Formula  Symmetry  Case  Method  Remark  Result
polar orthorhombic (Pca21) Hf₀.₅Zr₀.₅O₂ with Ge on 6.25% of the cation sites  -  (001)-oriented film, ε = +2% (biaxial), one Hf₁₅Zr₁₅Ge₂O₆₄ special quasirandom structure, monodomain, x1 along the long cell axis, x3 along P referenced to fluorite  r2SCAN+rVV10  not checked against measurements  piezoelectric constant e33 -2.45 C/m²; piezoelectric constant e31 -3.54 C/m²; piezoelectric constant e32 -1.90 C/m²; piezoelectric constant e15 -0.70 C/m²; piezoelectric constant e24 0.61 C/m²
amorphous InGaZnO4 of low density (5.24 g/cm³)  -  Ga atom (bonded to 4 O at 1.82 to 1.92 Å), defect-free, quenched sample 4  LAK on r2SCAN geometries  such values missed their lab check; a learned potential made the glass  quadrupole coupling C_Q of ⁷¹Ga 21.4 MHz
boron nitride  F4̄3m, no. 216  complex formed by an oxygen dopant on a nitrogen site and a vacancy on the boron sublattice, q = -2  r²SCAN  such values missed their lab check, which had only other elements  initial-state B 1s binding-energy shift from the perfect crystal (mean over 3 atoms 1.9 Å from the defect's centre) -0.43 eV; initial-state B 1s binding-energy shift from the perfect crystal (mean over 4 atoms 2.7 Å from the defect's centre) -1.73 eV; initial-state B 1s binding-energy shift from the perfect crystal (mean over 3 atoms 3.2 Å from the defect's centre) -1.80 eV
HI adsorbed on the bare (110) facet of W  -  undissociated, 0.88 molecules/nm²  rev-vdW-DF2  the same calculation in r2SCAN+rVV10 missed its lab check; at best metastable, as a reacted form is lower in r2SCAN+rVV10  adsorption energy (negative if bound) -0.84 eV
SiH₃SiH₂SiH₂ on Cp-covered NiSi(111) (mixed Ni/Si termination, initially 1.9 Cp ligands per nm²)  -  surface cell area 1.54 nm²  RPBE//rev-vdW-DF2  the same calculation in rev-vdW-DF2 missed its lab check on clean surfaces; the clean surface's cell may differ in width  change in adsorption energy from the clean surface (positive if weaker) 0.01 eV
gas-phase reaction CH3CH(CH3)CH3 → CH3CHCH3 + CH3  -  -  rev-vdW-DF2//PBE0-D3(BJ)  -  reaction enthalpy at 298 K 356.8 kJ/mol
vacant Si site on the Si/Ti-terminated (001) facet of TiSi (structure type FeB)  -  without reconstruction, thermodynamically most stable termination  r²SCAN  not checked against measurements; may include the magnetism of the slab's underside; uses lower magnetic states in which it wasn't relaxed; this ideal face wouldn't be stable in equilibrium  Vineyard attempt frequency (across [010]) 260 THz; magnitude of the saddle's imaginary frequency (across [010]) 3.3 THz
vitreous HfAl₂O₅  -  reaction Al-O + H2O → Al-OH + H-O of one molecule with one Al-O bond, reaction at Al in 4-fold O coordination, cleaving a representative 1.75 Å bond to O that is linked to 1 Al and 2 Hf at 96° and 126° to the cleaved bond  transition-state theory on r2SCAN+rVV10  not checked against measurements; a learned potential made the glass; other bonds change too; may be several orders of magnitude too high; the search is unsure in glasses with a metal; the attacked bond doesn't fully break; no tunnelling or back reaction  log10 of the rate constant in s⁻¹ (once the molecule is beside the bond, 25 °C) 0.5
interstitial F atom beneath the Mo₃Si(110) surface with Si termination  -  1.5 fluorine atoms per nm², in the most stable of the sites lying 2.15 to 4.3 Å under the surface  rev-vdW-DF2  -  height of F above the clean surface's top atoms -4.50 Å; distance from F to the nearest Si 1.85 Å; distance from F to the nearest Mo 2.07 Å; Bader charge of F -0.92 e
interstitial O₂ in amorphous In-Ga-O (In:Ga = 3:1)  -  site adjoining a void, optimized at q = 0 to O₂ of spin multiplicity 3, one O with a 2.64 Å bond to In, the other with no M–O bond  r²SCAN  a learned potential made the glass; not checked against measurements, and a related check on crystals missed; one site in one model  transition level below conduction band (0/-2) 0.22 eV; transition level below conduction band (0/-1) 0.32 eV; transition level below conduction band (-1/-2) 0.13 eV
Al-substituted m-phase HfO₂ (P21/c) with an Al cation fraction of 6.25% and a compensating O-vacancy fraction of 1.56%  -  +3% biaxial strain relative to the polar phase's (111) plane, lowest-energy orientation for this phase, one Hf₃₀Al₂O₆₃ SQS cell  r2SCAN+rVV10  -  effective coordination number of Al 5.0; mean bond length of Al 1.924 Å; effective coordination number of Hf 6.6; mean bond length of Hf 2.121 Å; effective coordination number of O 3.3; mean bond length of O 2.107 Å
wurtzite gallium nitride  -  complex formed by a manganese dopant on a gallium site and a vacancy on the gallium sublattice, μ_tot(q = +2) = 1 μB, μ_tot(q = +1) = 2 μB  HSE  the spin is unsure; may be a broken-symmetry spin state  transition level above valence band (+2/+1) 0.55 eV; transition level below conduction band (+2/+1) 2.66 eV
hydrogen ion (proton) bound to O at the 180° ferroelectric domain wall on (100) in polar orthorhombic (Pca2₁) Hf₀.₅Zr₀.₅O₂  -  wall: tetragonal pattern retained and polar layers in register, cation order: alternating planes along c, charge: +1, defect position: (0.25, 0.25, 0.25) in nonpolar parent cell, site: O (CN 4), wall area per defect: 51 Å², wall motion: O stays in its cation tetrahedron  r2SCAN+rVV10  not checked against measurements; depends on the cell's width  barrier for the same area of wall without the defect 0.281 eV
rutile titanium dioxide  -  nickel dopant on a titanium site  r2SCAN with HSE06 band edges  such peaks were too low in GaN; this method missed its lab check on levels  emission peak if radiative (electron capture at charge -1) 1.15 eV
Al  Fm-3m  free-standing 0.23 nm thick (111) film, 1 atomic layer  r²SCAN  this method missed its lab check on elements' work functions  work function 4.44 eV
rutile (100) TiO₂/SnO₂ SL  -  cation planes per layer: 3/1, stress: 0, space group: P2, axes: ideal rutile  GGA-PBEsol  the same calculation in PBEsol on the r2SCAN+rVV10 structure missed its lab check  optical permittivity along a 6.11; optical permittivity along b 6.27; optical permittivity along c 7.24